{"formula": "missing O atom with H added, near the boundary of amorphous HfO2 on amorphous InGaZnO4", "case": "at a depth of 1.1 Å in amorphous HfO2 from interface 1", "xc": "TASK", "remark": "one site in one model; one charge is only metastable; the passivant doesn't stay bonded at the defect; a nearby site is lower; a lower state of another sort isn't counted; includes a wider rearrangement of the stack; the same calculation in HSE06 missed its lab check", "transition level above valence band of amorphous InGaZnO4 (+3/+1) [eV]": 2.99}
{"formula": "β-Si3N4(0001) surface with 6.0 NH2 groups and 6.0 NH groups per nm²", "case": "etch step (*N)2(*NH)Zr(NH2) + HCl(g) → (*N)2(*NH)ZrCl + NH3(g) (HCl replacing NH2; Zr in place of the reacting Si atom; the site also has a dative bond to *NH), 1.50 nm² supercell", "xc": "r2SCAN+rVV10", "zero-point correction to the reaction energy (from the separated reactants to the separated products) [eV]": 0.12}